Crystal & System & Method & Remark & O 1s XPS binding energy referred to the vacuum level of the surface before adsorption and calibrated to a single measured peak [eV] & XPS chemical shift of O 1s from the substrate component [eV] \\
\hline
α-cristobalite SiO$_2$(101) surface with 4.9 single silanol groups per nm² & surface O atom (bonded to Si, and to B of the adsorbate; 0.3 Å below the adsorbate-free surface's top heavy atom) beside the adsorbed product of the step O-H* + BCl3 → O-BCl2* + HCl, adsorbed at an areal density of 0.61/nm² & PBEsol ΔSCF on r²SCAN+rVV10 geometries & its lab check passed, but had no case like this; the product may have lower forms & 538.64 & 0.70 \\
amorphous Al$_2$O$_3$ surface with OH at an areal density of 7.2 nm⁻² & surface O atom (bonded to 3 Al; accepting an H bond from O; 2.9 Å below the adsorbate-free surface's top heavy atom) beside intact adsorbed Al(NMe2)3, adsorbed at an areal density of 0.90/nm² & PBEsol ΔSCF on r²SCAN+rVV10 geometries & its lab check passed, but had no case like this; one small patch, and a learned potential made the glass; the surface is metastable, as it has a lower form; at best metastable, as a reacted form is lower; a bond of the surface opens & 536.23 & 0.18 \\
amorphous HfO$_2$ surface with OH at an areal density of 6.7 nm⁻² & surface O atom (bonded to H and Hf, and to C of the adsorbate; donating an H bond to O; 0.3 Å below the adsorbate-free surface's top heavy atom) beside intact adsorbed acetone, adsorbed at an areal density of 0.84/nm² & PBEsol ΔSCF on r²SCAN+rVV10 geometries & its lab check passed, but had no case like this; one small patch, and a learned potential made the glass; a bond of the surface opens & 537.46 & 2.95 \\